According to rev-vdW-DF2, O(ads) on the (Ni,Si)-terminated (010) face of NiSi (with b < a < c, O loading of 1.7 atoms/nm², in its most stable site) has an O vibrational frequency (lowest of three modes, frozen lattice) of 185 cm⁻¹, an O local vibrational mode (LVM) frequency, middle of three, host frozen of 494 cm⁻¹ and a ν_max(O) (highest of 3 modes, fixed host) of 528 cm⁻¹. At the rev-vdW-DF2 level, the oxygen atom adsorbed on the (111) surface of rhodium (least tightly bound of 8 adsorbed O per cell (14.2 per nm²), on its energetically most favorable site, with the others kept on the surface) shows an O vibrational frequency (lowest of three modes, frozen lattice) of 504 cm⁻¹, an O local vibrational mode (LVM) frequency, middle of three, host frozen of 506 cm⁻¹ and a ν_max(O) (highest of 3 modes, fixed host) of 520 cm⁻¹. According to rev-vdW-DF2, C54-TiSi2(131), Si/Ti termination, with O in a subsurface interstitial site (axes a < b < c, the most weakly bound atom of an adsorbed layer of 9.5 O atoms/nm² (7 per cell), with the others left on the surface, most stable site 2.15 to 4.3 Å deep) has an O vibrational frequency (lowest of three modes, frozen lattice) of 408 cm⁻¹, an O local vibrational mode (LVM) frequency, middle of three, host frozen of 485 cm⁻¹ and a ν_max(O) (highest of 3 modes, fixed host) of 512 cm⁻¹. At the rev-vdW-DF2 level, the transition state for O diffusion into the stepped Ru(10-15) surface (Γ_O = 14.8 nm⁻² (15 atoms per cell), only the most weakly bound adatom displaced, between the most stable site 0–2.15 Å deep and the most stable site 2.15–4.3 Å deep) shows a lower transverse-mode frequency of oxygen in the rigid-lattice approximation of 589 cm⁻¹ and an O local vibrational mode (LVM) frequency, higher of two normal to the migration path, host frozen of 761 cm⁻¹.